First-principles data

- phosphorus impurity occupying silicon site 4 in plane 5, surrounded by 4 Si, at an amorphous Ti0.50Si0.50 contact on silicon (sample 14): HSE06 (VASP, unrelaxed) E_seg relative to the bulk -0.11 eV, change in electron Schottky barrier height -0.836 eV
- B for Si in plane 1 (site 3, with 4 Ti and 2 Si as neighbours) at a contact of amorphous Ti0.50Si0.50 on Si, sample 14: r2SCAN (VASP, relaxed) E_seg relative to the bulk 0.61 eV, change in electron Schottky barrier height 0.100 eV, added volume ΔV from the dopant -5.92 Å^3
- sample 3 of Si0.5Ge0.5 contacted by amorphous Ti0.33(Si,Ge)0.67 with the Si atom at site 1 of plane 3 (adjacent to 1 Ge and 3 Si) replaced by P: r2SCAN (VASP, unrelaxed, k points: 4) E_seg relative to the bulk -0.69 eV, change in electron Schottky barrier height -0.710 eV
- Ga for Si in plane 3 (site 1, with 4 Si as neighbours) at a contact of amorphous Ti0.33Si0.67 on Si, sample 2: HSE06+SOC E_seg relative to the bulk -0.54 eV, change in electron Schottky barrier height 0.474 eV
- sulfur impurity occupying silicon site 1 in plane 2, surrounded by 4 Si, at an amorphous Ti0.50Si0.50 contact on silicon (sample 19): r2SCAN (our DFT code, on VASP's structure, k points: 4) E_seg relative to the bulk -2.15 eV, change in electron Schottky barrier height -0.300 eV
- Al replacing Ge in layer 1 at an amorphous Ti0.50(Si,Ge)0.50 contact to Si0.5Ge0.5 (sample 9, site 4, nearest neighbours: 3 Ti, 2 Ge, 1 Si): HSE06 (VASP, unrelaxed, spin: True) E_seg relative to the bulk -0.64 eV, change in electron Schottky barrier height 0.252 eV
- sample 1 of Si0.5Ge0.5 contacted by amorphous Ti0.62(Si,Ge)0.38 with the Si atom at site 2 of plane 3 (adjacent to 2 Ge and 2 Si) replaced by B: HSE06+SOC E_seg relative to the bulk -0.45 eV, change in electron Schottky barrier height 0.507 eV
- arsenic impurity occupying silicon site 3 in plane 4, surrounded by 4 Si, at an amorphous Ti0.50Si0.50 contact on silicon (sample 7): HSE06+SOC E_seg relative to the bulk -0.44 eV, change in electron Schottky barrier height -0.660 eV